When tricarbonyl(2,3-dimethylbutadiene)ruthenium adsorbed on a full inhibitor layer of butanal (bound by butanal → C4H7O* + ½ H2; 3.8 per nm²), less one molecule per cell, on bare Ru(0001) slab (slab cell with a surface area of 1.57 nm²) is calculated with r2SCAN+rVV10 (remark: it binds more strongly between the inhibitors), the shortest distance from the molecule's O to the surface's Ru is 2.14 Å, the shortest distance from the molecule's C to the surface's Ru is 1.99 Å, the height of the precursor's Ru above the undisturbed layer's top heavy atom is -1.8 Å and the net Bader charge of the adsorbed molecule is -1.02 e.